amorphous In-Ga oxide (In:Ga = 1:5), O atom (bonded to 1 In and 2 Ga; 2.75 Å from the defect) at an O vacancy with one H 2.8 Å away (charge -1; as H on metal; the missing O was bonded to 3 Ga; the metals nearest to the vacant site are Ga at 1.5 Å, Ga at 1.7 Å, Ga at 2.2 Å, Ga at 3.2 Å and Ga at 3.3 Å); HSE06 on r2SCAN geometries (remark: such values missed their lab check; a learned potential made the glass; metals trap two of the electrons, and in HSE06 such forms are almost never as stable as charge +1); ¹⁷O quadrupole coupling constant (C_Q) -4.33 MHz